First-principles data

HSE06 on r2SCAN+rVV10 geometries run on vacuum-separated Hf₀.₅Zr₀.₅O₂ (001) slab containing 8 cation planes and constructed from the tetragonal structure (space group P42/nmc), indexed on a 3.6 × 3.6 × 5.2 Å cell, Hf and Zr in alternate planes, in-plane lattice relaxed, with areas as cut, bare (remark: not checked against measurements) finished: energy of the parent bulk crystal relative to the bulk monoclinic (P21/c) phase = 124.3 meV per cation
r2SCAN on r2SCAN+rVV10 geometries run on vacuum-separated HfO₂ (100) slab containing 8 cation planes and constructed from the tetragonal structure (space group P42/nmc), hkl for a 3.6 × 3.6 × 5.2 Å cell, 1 O_ads (peroxo) per 37 Å² cell per side (remark: not checked against measurements) finished: energy of the parent bulk crystal relative to the bulk monoclinic (P21/c) phase = 147.5 meV per cation
HSE06 on r2SCAN+rVV10 geometries run on vacuum-separated ZrO₂ (110) slab containing 4 cation planes and constructed from the tetragonal structure (space group P42/nmc), indices in the a, b, c = 3.6, 3.6, 5.2 Å setting, adsorbate-free, no symmetry breaking allowed (remark: not checked against measurements) finished: energy of the parent bulk crystal relative to the bulk monoclinic (P21/c) phase = 95.3 meV per cation